LDA predicts that RbInCuN<sub>2</sub> (space group P-4m2, no. 115) has a density of states within about 0.2 eV of the Fermi level of 0.534 states/eV per atom, a spin polarisation near the Fermi level of -10.08 % and a largest spin moment on one atom of 0.324 μB.

GGA-PBEsol predicts that TiReS4 (space group P-6m2) (at 6 GPa) has a density of states within about 0.2 eV of the Fermi level of 0.798 states/eV per atom.

revPBE predicts that Mn6SnGe (space group P4/mmm) (remark: not the ground state) has a density of states within about 0.2 eV of the Fermi level of 1.054 states/eV per atom, a spin polarisation near the Fermi level of -2.48 % and a largest spin moment on one atom of 2.115 μB.

LDA gives C15 CaAl<sub>2</sub> (+3% (001) biaxial strain, out-of-plane dimension fixed) a density of states within about 0.2 eV of the Fermi level of 0.478 states/eV per atom, an energy relative to the unstrained cell of 16.90 meV/atom and a mean in-plane stress, positive in tension of 4.133 GPa.